{"compound": "C4 Hf2 Nb1 Si1", "space_group": "P3m1", "method": "GGA-PBEsol", "minimum optical phonon frequency ω_min at the Γ point (imaginary modes negative) [cm⁻¹]": 49.77}